When the reaction C4H9S* + H2 → BuSH + H* at a full inhibitor layer of butanethiol (bound by BuSH + OH* → C4H9S* + H2O; 5.7 per nm²) on wurtzite CoO(0001) with 5.7 bridging OH per nm² (a model of cobalt's native oxide) (1.40 nm² cell, gas at 10 Pa) is calculated with transition-state theory on optB88-vdW//r²SCAN+rVV10 (remark: r2SCAN+rVV10 missed its lab check on layers' densities and losses; a higher saddle may lie on the way; an unconfirmed saddle; the reference surface relaxed to a lower form; the surface rearranged as it relaxed; this method nearly closes the oxide's gap), the log10 of the net turnover frequency in s⁻¹ at 150 °C, neglecting competing reactions is -12.9, the log10 of the net turnover frequency in s⁻¹ at 250 °C, neglecting competing reactions is -8.9, the log10 of the net turnover frequency in s⁻¹ at 350 °C, neglecting competing reactions is -6.7 and the log10 of the net turnover frequency in s⁻¹ at 450 °C, neglecting competing reactions is -5.3.